Relaxed structures from a DFT study of these cases:
- an O vacancy with added H near the interface of SiO2 on the polar faces of 4H-SiC
- an O vacancy near the interface of SiO2 on the polar faces of 4H-SiC

They can include metastable forms and reference structures, such as a clean host or a free molecule. Learned potentials proposed many of the starting structures, and made any amorphous part.

A periodic cell (C91H9O62Si120, net moment 1 μB), relaxed in r2SCAN:
282
Lattice="11.0972 0 0 -0.4268 11.089 0 -0.8096 0.6209 25.9901" pbc="T T T"
C 4.06 4.636 0.504
C 4.926 1.641 0.649
C 3.173 7.625 0.62
C 7.965 1.039 0.727
C 0.975 5.302 0.722
C 6.158 6.861 0.692
C 8.27 9.03 0.679
C 10.853 0.11 0.757
C 1.888 2.382 0.754
C 10.017 3.052 0.782
C 7.036 3.888 0.767
C 9.184 6.066 0.811
C 0.183 8.287 0.794
C 5.307 9.818 0.773
C 2.32 10.558 0.751
Si 3.625 2.901 1.235
Si 2.756 5.854 1.167
Si 6.598 2.174 1.336
Si 5.74 5.128 1.286
Si 7.854 7.322 1.338
Si 4.88 8.085 1.324
Si 1.897 8.816 1.335
Si 7.036 10.321 1.264
Si 1.462 0.659 1.371
Si 0.609 3.579 1.378
Si 8.74 4.316 1.384
Si -0.223 6.584 1.429
Si 9.981 9.497 1.363
Si 4.035 11.043 1.354
Si 9.636 1.364 1.488
C 2.756 5.841 3.121
C 6.601 2.148 3.225
C 3.624 2.897 3.161
C 5.734 5.108 3.187
C 7.881 7.317 3.224
C 4.884 8.069 3.209
C 1.911 8.802 3.224
C 10.004 9.517 3.248
C 7.04 10.309 3.184
C 4.04 11.033 3.234
C 1.475 0.665 3.252
C 9.608 1.385 3.323
C 0.625 3.607 3.257
C 8.741 4.353 3.256
C -0.215 6.569 3.282
Si 5.317 3.383 3.836
Si 2.347 4.123 3.818
Si 7.444 5.592 3.846
Si 4.456 6.338 3.817
Si 1.503 7.069 3.845
Si 6.598 8.568 3.829
Si 6.177 0.426 3.853
Si 3.191 1.175 3.85
Si 0.217 1.892 3.913
Si 8.305 2.629 3.883
Si 10.451 4.84 3.885
Si 9.587 7.801 3.88
Si 3.613 9.303 3.857
Si 0.624 10.022 3.871
Si 8.733 10.747 3.89
C 6.18 0.412 5.747
C 5.323 3.376 5.738
C 2.353 4.121 5.73
C 7.451 5.591 5.739
C 4.464 6.338 5.723
C 1.504 7.068 5.742
C 6.6 8.56 5.73
C 3.194 1.168 5.754
C 0.211 1.892 5.788
C 8.306 2.626 5.764
C 10.452 4.844 5.764
C 9.594 7.802 5.763
C 3.618 9.299 5.753
C 0.631 10.024 5.767
C 8.734 10.749 5.772
Si 1.492 0.663 6.398
Si 9.589 1.39 6.381
Si 6.596 2.133 6.374
Si 3.624 2.888 6.382
Si 0.65 3.623 6.377
Si 8.737 4.356 6.367
Si 5.74 5.106 6.357
Si 2.774 5.839 6.378
Si -0.206 6.573 6.366
Si 7.875 7.322 6.358
Si 4.895 8.062 6.367
Si 1.919 8.793 6.384
Si 10.021 9.526 6.392
Si 7.025 10.272 6.39
Si 4.048 11.021 6.386
C 8.743 4.352 8.245
C 5.74 5.106 8.243
C -0.199 6.575 8.242
C 7.875 7.326 8.234
C 1.494 0.664 8.288
C 9.591 1.386 8.254
C 6.594 2.122 8.258
C 3.628 2.88 8.284
C 0.658 3.622 8.255
C 2.774 5.836 8.278
C 4.901 8.058 8.264
C 1.923 8.792 8.275
C 10.027 9.529 8.277
C 7.028 10.274 8.283
C 4.049 11.015 8.284
Si 10.053 3.102 8.847
Si 7.005 3.853 8.839
Si 9.176 6.108 8.826
Si 7.888 0.913 8.912
Si 4.896 1.645 8.94
Si 1.924 2.395 8.923
Si 4.048 4.603 8.919
Si 1.068 5.341 8.909
Si 6.178 6.825 8.89
Si 3.204 7.56 8.917
Si 0.215 8.293 8.896
Si 8.312 9.039 8.898
Si 5.323 9.778 8.922
Si 2.347 10.517 8.916
Si -0.648 11.26 8.904
C 10.066 3.09 10.708
C 6.999 3.842 10.692
C 9.178 6.112 10.675
C 7.894 0.917 10.823
C 1.924 2.402 10.83
C 4.054 4.602 10.829
C 1.069 5.335 10.819
C 6.182 6.822 10.791
C 3.212 7.559 10.825
C 0.217 8.284 10.785
C 8.316 9.035 10.792
C 5.327 9.776 10.83
C 2.347 10.516 10.807
C -0.649 11.266 10.796
C 4.896 1.642 10.873
Si 8.747 4.348 11.107
Si 1.492 0.668 11.413
Si 9.605 1.42 11.445
Si 5.786 5.085 11.402
Si -0.24 6.552 11.397
Si 7.9 7.291 11.393
Si 1.917 8.791 11.424
Si 10.038 9.529 11.386
Si 7.043 10.27 11.434
Si 6.621 2.158 11.457
Si 3.617 2.893 11.507
Si 0.62 3.615 11.455
Si 2.781 5.835 11.462
Si 4.919 8.053 11.473
Si 4.04 10.989 11.492
C 8.754 4.331 12.832
C 10.05 9.537 13.25
C 1.5 0.669 13.271
C 5.831 5.072 13.288
C -0.268 6.522 13.299
C 7.921 7.261 13.293
C 1.902 8.787 13.301
C 7.055 10.267 13.317
C 9.606 1.444 13.417
C 6.634 2.169 13.395
C 0.581 3.617 13.405
C 2.8 5.849 13.37
C 4.94 8.046 13.422
C 4.043 10.97 13.425
C 3.598 2.911 13.471
Si 7.653 5.427 13.812
Si 8.373 2.867 13.883
Si 10.214 4.782 13.856
Si 4.569 6.29 13.945
Si 1.436 7.063 13.9
Si 9.618 7.802 13.855
Si 0.643 10.035 13.888
Si 8.775 10.76 13.895
Si 6.204 0.41 13.964
Si 3.185 1.14 13.981
Si 0.243 1.866 13.987
Si 5.359 3.404 13.986
Si 2.258 4.183 14.05
Si 6.687 8.521 13.964
Si 3.575 9.2 14.061
C 8.741 4.393 15.159
H 1.258 7.142 15.342
O 9.56 7.93 15.49
O 0.694 10.208 15.535
O 8.861 10.497 15.522
O 6.151 0.385 15.587
O 2.968 1.032 15.617
O 0.432 1.66 15.65
O 5.488 3.625 15.619
O 4.784 6.159 15.579
O 7.02 8.59 15.601
O 1.983 4.453 15.667
O 3.338 8.899 15.679
Si 8.528 9.014 16.139
Si 1.53 0.549 16.225
H 8.724 4.435 16.245
Si 5.159 4.907 16.556
Si 6.582 11.317 16.957
H 10.326 1.836 17.057
Si 2.35 5.11 17.112
O 2.341 6.725 17.098
Si 3.02 8.204 17.132
O 3.841 4.583 17.441
O 7.276 1.769 17.467
H 4.552 2.002 17.615
O 6.235 5.255 17.705
O 8.758 8.957 17.714
O 1.627 0.428 17.828
O 9.916 1.577 17.893
O 4.445 8.034 17.869
O 5.729 10.354 17.947
O 2.039 9.104 18.058
O 1.456 4.539 18.334
Si 8.533 2.197 18.418
O 8.652 3.814 18.548
O 8.92 6.508 18.742
Si 5.449 8.96 18.718
Si 1.434 10.328 18.937
Si 4.468 2.292 19.041
Si 8.355 8.013 18.962
O 6.743 8.057 19.047
Si 5.824 5.051 19.307
O 2.92 2.587 19.442
O 5.404 3.51 19.532
Si 8.644 5.111 19.526
O 0.011 10.036 19.639
Si 1.82 3.718 19.701
O 8.191 1.482 19.823
H 4.789 5.978 19.751
O 5.008 1.013 19.868
O 4.751 9.4 20.099
O 0.451 3.039 20.24
O 7.174 5.264 20.181
O 2.455 10.669 20.163
O 8.978 8.655 20.296
Si 4.033 10.768 20.573
O 9.741 4.911 20.688
Si 10.056 9.734 20.83
O 2.376 4.709 20.886
Si 8.673 1.216 21.327
Si -0.564 3.661 21.347
O 9.258 11.038 21.36
O 9.489 2.534 21.802
O 1.033 6.755 21.759
O -0.261 9.062 22.08
O 4.464 10.893 22.128
O 7.341 0.999 22.237
Si 1.623 5.306 22.192
O 0.377 4.287 22.532
Si 0.172 7.681 22.767
Si 5.602 11.583 23.056
O 9.951 6.826 23.211
O 2.519 5.567 23.516
O 5.247 1.602 23.905
O 8.842 4.465 24.098
O 1.121 7.955 24.057
O 4.047 3.706 24.206
O 6.117 10.607 24.226
O 9.807 2.046 24.329
O 5.078 5.98 24.311
O 3.936 8.174 24.259
O 6.683 8.23 24.276
O 2.411 10.122 24.332
O 8.682 10.406 24.32
O -0.002 11.21 24.335
O 2.613 1.58 24.363
Si 9.595 5.885 24.47
Si 3.662 5.19 24.605
Si 4.053 2.22 24.763
Si 5.322 7.506 24.813
Si 2.444 8.565 24.762
Si 7.295 9.678 24.809
Si 1.501 11.312 24.899
Si 9.636 11.628 24.884
Si 8.818 3.125 25.043
O 7.48 2.121 25.318
O -0.087 5.671 25.28
O 8.55 6.763 25.355
H 0.999 3.015 25.649
H 6.261 4.499 25.662
H -0.642 8.858 25.689
H 4.468 10.451 25.671

A periodic cell (C91H9O62Si120, charge -1), relaxed in r2SCAN:
282
Lattice="11.0972 0 0 -0.4268 11.089 0 -0.8096 0.6209 25.9901" pbc="T T T"
C 4.05 4.643 0.506
C 3.165 7.634 0.626
C 7.954 1.047 0.728
C 4.91 1.647 0.658
C 0.964 5.309 0.724
C 6.147 6.869 0.696
C 8.262 9.036 0.681
C 10.842 0.116 0.759
C 1.876 2.389 0.76
C 10.007 3.058 0.783
C 7.024 3.894 0.77
C 9.174 6.071 0.815
C 0.174 8.294 0.799
C 5.298 9.825 0.774
C 2.308 10.565 0.756
Si 3.615 2.908 1.236
Si 2.748 5.861 1.165
Si 6.582 2.178 1.335
Si 5.728 5.135 1.284
Si 7.843 7.329 1.338
Si 4.871 8.093 1.324
Si 1.888 8.824 1.337
Si 7.027 10.327 1.259
Si 1.451 0.666 1.373
Si 0.598 3.586 1.378
Si 8.729 4.321 1.384
Si -0.234 6.59 1.43
Si 9.97 9.504 1.363
Si 4.024 11.05 1.355
Si 9.625 1.37 1.487
C 2.745 5.847 3.124
C 6.59 2.153 3.228
C 3.612 2.903 3.165
C 5.724 5.114 3.189
C 7.87 7.323 3.226
C 4.874 8.076 3.212
C 1.899 8.807 3.228
C 9.993 9.523 3.25
C 7.029 10.314 3.185
C 4.029 11.037 3.238
C 1.463 0.671 3.256
C 9.598 1.391 3.325
C 0.614 3.613 3.259
C 8.73 4.358 3.258
C -0.226 6.574 3.285
Si 5.305 3.389 3.836
Si 2.336 4.13 3.819
Si 7.433 5.597 3.846
Si 4.445 6.343 3.817
Si 1.493 7.074 3.847
Si 6.588 8.574 3.829
Si 6.167 0.431 3.853
Si 3.18 1.181 3.852
Si 0.206 1.898 3.915
Si 8.293 2.634 3.883
Si 10.44 4.846 3.886
Si 9.577 7.806 3.88
Si 3.602 9.309 3.86
Si 0.613 10.028 3.872
Si 8.722 10.753 3.89
C 6.168 0.416 5.748
C 5.312 3.38 5.739
C 2.341 4.126 5.733
C 7.44 5.595 5.74
C 4.453 6.343 5.724
C 1.492 7.073 5.745
C 6.589 8.565 5.731
C 3.183 1.172 5.757
C 0.2 1.897 5.791
C 8.295 2.631 5.765
C 10.441 4.849 5.766
C 9.583 7.807 5.765
C 3.606 9.303 5.756
C 0.62 10.029 5.769
C 8.723 10.754 5.773
Si 1.481 0.668 6.401
Si 9.578 1.395 6.383
Si 6.584 2.137 6.375
Si 3.612 2.892 6.384
Si 0.639 3.628 6.38
Si 8.726 4.36 6.369
Si 5.729 5.11 6.358
Si 2.762 5.844 6.381
Si -0.217 6.578 6.369
Si 7.863 7.326 6.359
Si 4.884 8.066 6.369
Si 1.907 8.798 6.388
Si 10.01 9.531 6.395
Si 7.014 10.277 6.392
Si 4.036 11.025 6.388
C 8.732 4.355 8.246
C 5.728 5.11 8.242
C -0.21 6.58 8.245
C 7.864 7.329 8.235
C 1.482 0.668 8.29
C 9.579 1.389 8.255
C 6.583 2.125 8.258
C 3.616 2.884 8.284
C 0.646 3.627 8.258
C 2.762 5.84 8.279
C 4.889 8.062 8.264
C 1.91 8.796 8.278
C 10.015 9.533 8.278
C 7.016 10.277 8.283
C 4.037 11.019 8.285
Si 6.995 3.856 8.84
Si 9.165 6.111 8.829
Si 7.877 0.916 8.915
Si 4.885 1.649 8.942
Si 1.912 2.399 8.927
Si 10.041 3.104 8.852
Si 4.036 4.607 8.921
Si 1.056 5.345 8.914
Si 6.166 6.829 8.892
Si 3.191 7.564 8.921
Si 0.201 8.299 8.903
Si 8.301 9.042 8.901
Si 5.31 9.781 8.924
Si 2.335 10.521 8.919
Si -0.661 11.264 8.909
C 10.055 3.091 10.712
C 6.989 3.844 10.689
C 9.167 6.113 10.677
C 7.883 0.918 10.822
C 1.912 2.406 10.831
C 4.042 4.605 10.827
C 1.057 5.339 10.822
C 6.171 6.825 10.788
C 3.198 7.563 10.826
C 0.2 8.29 10.792
C 8.305 9.036 10.79
C 5.314 9.778 10.826
C 2.334 10.52 10.807
C -0.663 11.27 10.799
C 4.884 1.646 10.87
Si 8.736 4.349 11.111
Si 1.478 0.671 11.416
Si 5.776 5.087 11.401
Si -0.252 6.556 11.406
Si 7.888 7.293 11.395
Si 1.903 8.795 11.43
Si 10.021 9.537 11.401
Si 7.031 10.269 11.435
Si 9.591 1.421 11.457
Si 6.61 2.159 11.458
Si 3.605 2.897 11.51
Si 0.608 3.618 11.463
Si 2.77 5.839 11.467
Si 4.906 8.054 11.476
Si 4.029 10.993 11.493
C 8.744 4.331 12.834
C 1.485 0.672 13.27
C 5.822 5.07 13.278
C -0.279 6.527 13.306
C 7.909 7.261 13.289
C 1.885 8.791 13.302
C 10.028 9.55 13.267
C 7.04 10.261 13.306
C 9.59 1.445 13.43
C 6.626 2.168 13.385
C 0.57 3.62 13.41
C 2.79 5.853 13.37
C 4.927 8.045 13.416
C 4.032 10.973 13.419
C 3.587 2.914 13.467
Si 7.641 5.429 13.811
Si 8.359 2.87 13.891
Si 10.201 4.785 13.863
Si 4.564 6.286 13.949
Si 1.427 7.067 13.91
Si 9.603 7.809 13.86
Si 0.626 10.042 13.898
Si 8.737 10.767 13.931
Si 6.203 0.406 13.965
Si 3.171 1.142 13.976
Si 0.231 1.869 13.999
Si 5.353 3.402 13.98
Si 6.673 8.519 13.969
Si 2.249 4.19 14.06
Si 3.564 9.204 14.055
C 8.725 4.397 15.159
H 1.261 7.142 15.355
O 9.545 7.944 15.488
O 0.674 10.221 15.54
O 2.957 1.031 15.605
O 5.504 3.602 15.607
O 4.809 6.138 15.567
O 7.002 8.555 15.596
O 8.752 10.511 15.558
O 5.815 11.427 15.562
O 0.429 1.666 15.655
O 1.979 4.473 15.665
O 3.323 8.914 15.663
Si 8.493 9.009 16.144
Si 1.526 0.556 16.242
H 8.704 4.437 16.245
Si 5.186 4.885 16.561
H 10.288 1.793 17.071
Si 2.385 5.102 17.127
O 2.404 6.728 17.108
Si 3.061 8.217 17.134
Si 6.145 0.659 17.156
H 4.789 1.104 17.409
O 7.26 1.808 17.417
O 3.867 4.561 17.414
O 6.281 5.265 17.671
O 8.767 8.968 17.707
O 1.638 0.43 17.836
O 4.527 8.124 17.79
O 9.862 1.505 17.887
O 6.088 10.323 17.87
O 2.074 9.114 18.054
O 1.485 4.516 18.328
Si 8.491 2.175 18.395
O 8.698 3.793 18.505
O 9.002 6.499 18.685
Si 5.574 8.998 18.652
Si 8.406 7.987 18.941
O 6.795 8.012 19.03
Si 1.488 10.341 18.953
Si 5.894 5.004 19.286
O 5.544 3.459 19.426
O 3.079 2.663 19.501
Si 8.707 5.099 19.473
Si 1.904 3.702 19.702
H 4.853 5.935 19.727
O 0.063 10.043 19.66
O 5.086 1.021 19.826
O 8.151 1.496 19.817
O 4.843 9.444 20.007
O 7.253 5.3 20.138
O 0.525 3.01 20.239
O 2.519 10.643 20.167
O 9.04 8.623 20.275
Si 4.545 2.545 20.444
Si 4.115 10.789 20.532
O 9.809 4.895 20.63
Si 10.074 9.74 20.817
O 2.352 4.796 20.856
Si 8.668 1.227 21.305
Si -0.514 3.642 21.306
O 9.239 11.031 21.322
O 9.523 2.526 21.77
O 1.028 6.789 21.79
O -0.275 9.092 22.106
O 4.521 10.814 22.114
Si 1.617 5.325 22.181
O 7.368 1.024 22.267
O 0.379 4.295 22.522
Si 0.158 7.708 22.782
Si 5.6 11.59 23.036
O 9.939 6.845 23.222
O 2.51 5.561 23.524
O 5.226 1.521 23.979
O 8.83 4.473 24.102
O 1.1 7.978 24.084
O 4.089 3.712 24.241
O 6.136 10.608 24.212
O 9.794 2.049 24.329
O 5.071 5.993 24.317
O 3.926 8.187 24.268
O 6.683 8.225 24.288
O 2.41 10.141 24.343
O 8.695 10.392 24.331
O -0.008 11.217 24.34
O 2.582 1.611 24.383
Si 9.588 5.891 24.468
Si 3.661 5.19 24.597
Si 4.042 2.219 24.761
Si 5.312 7.516 24.814
Si 2.435 8.582 24.766
Si 7.293 9.68 24.803
Si 1.492 11.328 24.9
Si 9.628 11.632 24.881
Si 8.806 3.13 25.039
O 7.468 2.131 25.323
O -0.096 5.67 25.284
O 8.549 6.767 25.362
H 0.99 3.022 25.654
H 6.246 4.503 25.665
H -0.65 8.865 25.694
H 4.464 10.465 25.67

A periodic cell (C91H9O62Si120, net moment 1 μB), relaxed in r2SCAN:
282
Lattice="11.0972 0 0 -0.4268 11.089 0 -0.8096 0.6209 25.9901" pbc="T T T"
C 4.055 4.636 0.502
C 4.922 1.639 0.644
C 3.168 7.626 0.623
C 7.958 1.039 0.726
C 0.968 5.302 0.721
C 6.152 6.861 0.692
C 8.268 9.028 0.684
C 10.846 0.11 0.756
C 1.881 2.382 0.753
C 10.01 3.052 0.779
C 7.029 3.889 0.767
C 9.177 6.066 0.814
C 0.178 8.287 0.795
C 5.301 9.817 0.774
C 2.313 10.558 0.75
Si 3.619 2.9 1.232
Si 2.75 5.854 1.166
Si 6.592 2.174 1.336
Si 5.734 5.128 1.287
Si 7.848 7.321 1.343
Si 4.875 8.085 1.326
Si 1.891 8.817 1.336
Si 7.03 10.32 1.264
Si 1.455 0.66 1.371
Si 0.602 3.579 1.376
Si 8.733 4.316 1.385
Si -0.23 6.584 1.43
Si 9.977 9.497 1.366
Si 4.029 11.043 1.354
Si 9.63 1.364 1.487
C 2.749 5.841 3.12
C 6.594 2.148 3.225
C 3.618 2.897 3.158
C 5.727 5.109 3.187
C 7.874 7.317 3.226
C 4.877 8.07 3.21
C 1.904 8.802 3.224
C 9.998 9.518 3.249
C 7.033 10.309 3.183
C 4.033 11.033 3.233
C 1.467 0.665 3.252
C 9.601 1.385 3.322
C 0.618 3.607 3.255
C 8.734 4.352 3.257
C -0.222 6.569 3.282
Si 3.184 1.175 3.85
Si 5.309 3.384 3.835
Si 2.34 4.123 3.816
Si 7.437 5.591 3.847
Si 4.448 6.338 3.817
Si 1.496 7.069 3.846
Si 6.591 8.568 3.83
Si 6.17 0.426 3.853
Si 0.21 1.893 3.913
Si 8.297 2.629 3.883
Si 10.444 4.841 3.885
Si 9.581 7.801 3.881
Si 3.606 9.304 3.858
Si 0.618 10.023 3.872
Si 8.726 10.748 3.89
C 6.172 0.413 5.747
C 5.315 3.376 5.737
C 2.345 4.121 5.729
C 7.444 5.591 5.739
C 4.456 6.338 5.722
C 1.496 7.069 5.742
C 6.592 8.561 5.73
C 3.186 1.168 5.753
C 0.203 1.893 5.788
C 8.299 2.627 5.764
C 10.445 4.845 5.764
C 9.586 7.803 5.764
C 3.61 9.299 5.753
C 0.624 10.025 5.767
C 8.726 10.75 5.772
Si 1.484 0.664 6.399
Si 9.582 1.39 6.381
Si 6.588 2.133 6.373
Si 3.615 2.888 6.382
Si 0.642 3.624 6.377
Si 8.73 4.356 6.368
Si 5.732 5.106 6.357
Si 2.765 5.84 6.378
Si -0.214 6.574 6.367
Si 7.867 7.322 6.358
Si 4.887 8.062 6.367
Si 1.91 8.794 6.385
Si 10.014 9.527 6.393
Si 7.018 10.273 6.39
Si 4.039 11.021 6.385
C 8.736 4.353 8.245
C 5.731 5.107 8.241
C -0.207 6.577 8.244
C 7.867 7.326 8.234
C 1.485 0.665 8.289
C 9.583 1.387 8.254
C 6.586 2.123 8.256
C 3.619 2.881 8.282
C 0.649 3.624 8.256
C 2.765 5.837 8.277
C 4.892 8.059 8.263
C 1.913 8.793 8.277
C 10.018 9.53 8.277
C 7.02 10.274 8.282
C 4.04 11.016 8.283
Si 10.044 3.102 8.849
Si 6.998 3.854 8.838
Si 9.168 6.109 8.827
Si 7.88 0.913 8.912
Si 4.888 1.647 8.938
Si 1.915 2.396 8.923
Si 4.039 4.604 8.918
Si 1.058 5.342 8.91
Si 6.169 6.826 8.889
Si 3.194 7.561 8.917
Si 0.204 8.296 8.9
Si 8.304 9.039 8.899
Si 5.314 9.778 8.92
Si 2.338 10.518 8.916
Si -0.658 11.261 8.906
C 10.057 3.09 10.711
C 6.992 3.844 10.689
C 9.17 6.112 10.676
C 7.885 0.916 10.821
C 1.914 2.404 10.83
C 4.045 4.604 10.826
C 1.059 5.337 10.82
C 6.173 6.822 10.789
C 3.2 7.562 10.824
C 0.203 8.289 10.791
C 8.308 9.035 10.79
C 5.317 9.776 10.825
C 2.336 10.518 10.806
C -0.659 11.268 10.799
C 4.887 1.644 10.868
Si 8.739 4.348 11.108
Si 1.48 0.669 11.414
Si 5.778 5.085 11.399
Si -0.249 6.555 11.402
Si 7.891 7.292 11.393
Si 1.905 8.793 11.425
Si 10.023 9.535 11.398
Si 7.034 10.267 11.43
Si 9.594 1.419 11.451
Si 6.613 2.158 11.451
Si 3.608 2.895 11.502
Si 0.611 3.616 11.458
Si 2.772 5.838 11.46
Si 4.909 8.052 11.471
Si 4.031 10.992 11.486
C 8.746 4.332 12.833
C 1.487 0.671 13.272
C 5.823 5.069 13.284
C -0.276 6.526 13.305
C 7.911 7.261 13.29
C 1.889 8.791 13.302
C 10.03 9.55 13.268
C 7.042 10.261 13.306
C 9.592 1.445 13.428
C 6.628 2.168 13.384
C 0.572 3.62 13.411
C 2.791 5.852 13.367
C 4.928 8.044 13.418
C 4.035 10.974 13.416
C 3.589 2.913 13.465
Si 7.644 5.429 13.81
Si 6.205 0.407 13.949
Si 8.363 2.869 13.886
Si 10.203 4.785 13.86
Si 4.562 6.286 13.942
Si 1.429 7.066 13.905
Si 9.606 7.808 13.856
Si 0.628 10.04 13.895
Si 8.741 10.768 13.926
Si 3.174 1.142 13.971
Si 0.232 1.869 13.993
Si 5.353 3.399 13.974
Si 2.253 4.188 14.048
Si 6.675 8.519 13.967
Si 3.567 9.207 14.045
C 8.728 4.395 15.159
H 1.267 7.141 15.351
O 9.55 7.944 15.488
O 0.68 10.218 15.543
O 2.963 1.036 15.608
O 5.489 3.593 15.614
O 4.785 6.133 15.573
O 7.003 8.559 15.6
O 8.753 10.517 15.558
O 5.81 11.44 15.555
O 0.427 1.665 15.656
O 1.996 4.473 15.665
O 3.331 8.931 15.663
Si 8.499 9.012 16.134
Si 1.528 0.556 16.23
H 8.71 4.437 16.245
Si 5.167 4.879 16.55
H 10.276 1.768 17.038
Si 6.175 0.665 17.132
Si 2.388 5.12 17.108
O 2.422 6.739 17.114
Si 3.07 8.233 17.122
O 7.254 1.838 17.429
O 3.861 4.558 17.442
H 4.822 1.096 17.453
O 6.26 5.256 17.676
O 8.772 8.975 17.702
O 1.644 0.436 17.832
O 4.533 8.149 17.794
O 9.872 1.529 17.883
O 6.12 10.347 17.878
O 2.083 9.114 18.062
O 1.465 4.558 18.316
Si 8.502 2.183 18.397
O 8.68 3.8 18.549
Si 5.595 9.015 18.635
O 8.999 6.503 18.693
Si 8.415 7.999 18.934
Si 1.48 10.34 18.937
O 6.799 8.014 19.024
Si 5.876 5.118 19.282
O 2.973 2.656 19.468
O 5.479 3.568 19.534
Si 8.693 5.118 19.493
Si 1.812 3.754 19.689
H 4.827 6.037 19.713
O 0.069 10.047 19.665
O 8.146 1.485 19.81
O 5.055 1.066 19.926
O 4.876 9.485 19.997
O 7.228 5.339 20.144
Si 4.434 2.548 20.202
O 0.459 3.045 20.222
O 2.524 10.669 20.152
O 9.039 8.63 20.273
Si 4.097 10.762 20.568
O 9.766 4.919 20.678
Si 10.08 9.736 20.822
O 2.359 4.753 20.875
Si 8.663 1.21 21.301
Si -0.561 3.656 21.334
O 9.249 11.032 21.322
O 9.489 2.525 21.773
O 1.016 6.767 21.775
O -0.265 9.081 22.1
O 4.503 10.818 22.135
O 7.343 0.993 22.235
Si 1.608 5.318 22.199
O 0.377 4.277 22.526
Si 0.157 7.694 22.782
Si 5.613 11.563 23.063
O 9.937 6.835 23.217
O 2.513 5.561 23.518
O 5.226 1.583 23.881
O 8.834 4.465 24.094
O 1.111 7.958 24.071
O 4.059 3.707 24.207
O 9.788 2.042 24.321
O 5.072 5.984 24.308
O 3.928 8.177 24.26
O 6.675 8.234 24.273
O 2.404 10.126 24.332
O 8.687 10.395 24.321
O 6.128 10.619 24.253
O -0.006 11.219 24.331
O 2.605 1.586 24.361
Si 9.582 5.887 24.471
Si 3.66 5.188 24.606
Si 4.051 2.217 24.756
Si 5.315 7.508 24.814
Si 2.438 8.57 24.767
Si 7.3 9.671 24.818
Si 1.495 11.316 24.898
Si 9.63 11.627 24.883
Si 8.806 3.125 25.04
O 7.462 2.129 25.316
O -0.098 5.673 25.279
O 8.535 6.76 25.357
H 0.992 3.015 25.648
H 6.254 4.499 25.663
H -0.648 8.86 25.69
H 4.461 10.449 25.671
